Computed values

Compound; Symmetry; Case; Method; Remark; Result
SiH4 adsorbed on Si-terminated PtSi(011) (b < a < c) precovered with 6.3 Cl nm⁻²; -; 1.58 nm² cell; RPBE//rev-vdW-DF2; the same calculation in rev-vdW-DF2 missed its lab check on clean surfaces; "adsorption energy (negative if bound) 0.22 eV; change in adsorption energy from the clean surface (positive if weaker) 0.10 eV"
Zn2SnO4 (P4122) containing 7.7×10²⁰ cm⁻³ substitutional Al on Zn sites (3.12% site fraction); -; periodic array of neutral dopants, site beside 6 O, at the undoped r2SCAN lattice, no spin-orbit coupling; DFT (r2SCAN); the same calculation in HSE06 missed its lab check; "Fermi level above the valence band edge 2.936 eV; rise of the absorption edge 0.926 eV; optical effective mass of the electrons 0.402 m_e; unscreened plasma energy 1.63 eV"
clean (110) surface of InAs; -; "reaction NH3(g) → NH2* + H* (dissociative adsorption; NH2 goes to the In atom and H to the As atom) at two bonded surface atoms (bare In and bare As), 1.57 nm² cell"; transition-state theory on RPBE//r2SCAN+rVV10; r2SCAN+rVV10 missed its lab check on barriers; "log10 of the rate of crossing the barrier in s⁻¹ (from the gas at 1 Torr, per free site, 400 °C) -6.9; log10 of the rate of crossing the barrier in s⁻¹ (from the gas at 1 Torr, per free site, 550 °C) -5.0; log10 of the rate of crossing the barrier in s⁻¹ (from the gas at 1 Torr, per free site, 700 °C) -3.7; log10 of the rate constant of crossing the barrier in s⁻¹ (from the adsorbed state, 400 °C) -0.6; log10 of the rate constant of crossing the barrier in s⁻¹ (from the adsorbed state, 550 °C) 1.9; log10 of the rate constant of crossing the barrier in s⁻¹ (from the adsorbed state, 700 °C) 3.7"
isolated Mo adatom on Ti(0001) under 3% biaxial compressive strain; -; -; DFT (PBEsol); "probably depends on the cell's size; functionals disagree on its spin; the clean slab's structure differs between functionals"; "distance to the nearest Ti atom (at its lowest site) 2.38 Å; height above the clean surface's outermost atom (at its lowest site) 1.19 Å; magnitude of its Hirshfeld spin moment (at its lowest site) 0.00 μB"
HfO2; Pca21; F on O's site next to a vacancy of O, charge 0, spin 1/2, on the O site with 3 Hf at a mean 2.10 Å and the O site with 4 Hf at a mean 2.18 Å, about C1 symmetry, nucleus: Hf with 5 O at 2.05 to 2.33 Å and 1 F at 2.33 Å, with the most spin; hybrid DFT (HSE06); "hardly checked against measurements for such a metal; the electron may be partly the host's own; the orbital term is left out, and may be large; the isotropic part lacks core polarization"; "isotropic ¹⁷⁷Hf hyperfine coupling a -7.81 MHz; axial ¹⁷⁷Hf hyperfine coupling b (A∥ = a + 2b) -4.76 MHz"
an N dangling bond (backed by two Si) with added F near the interface of Si3N4 on Si(001); -; 0.4 Å into the amorphous Si3N4 from interface 1; hybrid DFT (HSE06); "one site in one model; the defect moves or rebonds away from this site; the site was built around H, so may be tight; a lower structure may be missing; its depth differs with its charge; not checked against measurements"; "binding energy (positive if bound) relative to interstitial F 4.5 Å into the amorphous Si3N4 (Fermi level at the VBM of Si) -2.13 eV; binding energy (positive if bound) relative to interstitial F 4.5 Å into the amorphous Si3N4 (Fermi level at mid-gap of Si) -2.40 eV; binding energy (positive if bound) relative to interstitial F 4.5 Å into the amorphous Si3N4 (Fermi level at the CBM of Si) -3.51 eV"
wurtzite GaN; P63mc; Cd on Ga's site next to Si on Ga's site, charge +1, spin 1/2, about C1 symmetry, nucleus: N with 3 Ga at 1.90 to 1.93 Å and 1 Cd at 2.13 Å, 3.53 Å from the atom with the most spin; hybrid DFT (HSE06); -; net p spin on the atom (in its PAW sphere) 0.053 electrons
bixbyite diindium trioxide; -; Br at the O position, net spin 0 μB at charge +3 and 1 μB at charge +2; DD-r2SCAN; such values missed their lab check; vertical emission energy if radiative (electron capture at charge +3) 0.68 eV
2H-MoS2 (P63/mmc) with F on 1% of the S sites (3.7×10²⁰ cm⁻³); -; bulk layered crystal, periodic array of neutral dopants, at the undoped r2SCAN+rVV10 lattice, site symmetry m, no spin-orbit coupling; TASK on r2SCAN+rVV10 geometries; "not checked against measurements; another form is close in energy, and other methods may prefer it"; "computed mean energy of the second-lowest majority-spin impurity band in the gap (above the valence band edge) 1.17 eV; computed bottom of the second-lowest majority-spin impurity band in the gap (above the valence band edge) 1.08 eV; computed top of the second-lowest majority-spin impurity band in the gap (above the valence band edge) 1.22 eV; filling of the second-lowest majority-spin impurity band in the gap 0.0 %; share on F of the second-lowest majority-spin impurity band in the gap 3 %; share on F's neighbors of the second-lowest majority-spin impurity band in the gap 47 %"
non-crystalline SiO2 carrying 4.1 OH per nm² of surface; -; "F atom (in F3Nb; bonded to Nb; one of 3 alike) of the adsorbed product of the step O-H* + O-NbF4* → (O)2NbF3* + HF (earlier: NbF5 monomer binds at O-H and loses F as HF), coverage 0.69 per nm²"; HSE06 ΔSCF on r2SCAN+rVV10 geometries; "not checked against measurements; one small patch, and a learned potential made the glass; the surface is metastable, as it has a lower form; the product may have lower forms"; core-level F 1s binding-energy shift (relative to F bonded to Nb in gaseous NbF5, a mean over 5 such atoms) -1.90 eV
(2×1)-reconstructed Si(100) with OH/H-capped dimers (one of each per dimer), every OH on the same side of the row; -; etch step (*Si)2(*SiH)Si(OH) + HF(g) + H2O(g) → (*Si)2SiF(OH) + *SiH2 + H2O(g) (HF breaking the Si-Si dimer bond, with H2O as the proton's relay), 1.18 nm² cell; rev-vdW-DF2//r2SCAN+rVV10; "not checked against measurements; the surface is metastable, as it has a lower form"; co-adsorption energy of both molecules before reaction (negative if bound) -1.41 eV
wurtzite zinc monoxide; No. 186; vanadium at the Zn position, charge +1, spin 1, about C3v symmetry, nucleus: Zn with 4 O at 1.95 to 2.04 Å, 3.22 Å from the atom with the most spin, mean of 3 alike; hybrid DFT (HSE06); the isotropic part lacks core polarization; "isotropic ⁶⁷Zn hyperfine coupling a 2.43 MHz; axial ⁶⁷Zn hyperfine coupling b (A∥ = a + 2b) 0.21 MHz"
vitreous La2Si2O7; -; one H2O molecule; transition-state theory on PBE0-D3(BJ) on r2SCAN+rVV10 geometries; "not checked against measurements; a learned potential made the glass; may hold only below about 10^-4 Pa; for the intact gas, which may also react with the glass; uncertain by an order of magnitude or more; a real film may be far more permeable; in some cells what the saddle joins is unconfirmed, or the barrier is only a lower bound for its path, or a lower path may be missing"; log10 of the permeability in mol/(m s Pa) (dilute gas, 25 °C, median over 5 cells) -30.8
chlorine-passivated germanium (001) surface with 2×1 periodicity; -; reaction SiH2(g) + Cl* → SiH2Cl* (insertion in a surface bond) at a surface Ge atom, 2.56 nm² cell; r2SCAN+rVV10; a structure isn't fully relaxed; zero-point correction to the adsorption energy before reaction 0.17 eV
pristine tungsten (110) substrate; -; "W atom (in Cl3W; bonded to 3 Cl, and to 4 W of the surface) of the adsorbed product of the step WCl4* → WCl3* + Cl* (earlier: WCl5 dissociates at its bond to Cl), coverage 0.88 per nm²"; r2SCAN ΔSCF on r2SCAN+rVV10 geometries; "not checked against measurements; the product may have lower forms; less sure for a transition metal in a compound"; "core-level W 4f7/2 binding-energy shift (relative to W bonded to 6 F in gaseous WF6, after adding the adsorbate-free surface's work function) -9.63 eV; initial-state part of the W 4f7/2 shift (relative to W bonded to 6 F in gaseous WF6, after adding the adsorbate-free surface's work function) -5.22 eV; final-state (screening) part of the W 4f7/2 shift (relative to W bonded to 6 F in gaseous WF6, after adding the adsorbate-free surface's work function) -4.41 eV"
AlH3Cl* → AlH2Cl* + H* on the Al-terminated NiAl(100) surface; -; -; r2SCAN+rVV10//rev-vdW-DF2; the same calculation in rev-vdW-DF2 missed its lab check; activation barrier from the adsorbed reactant 0.41 eV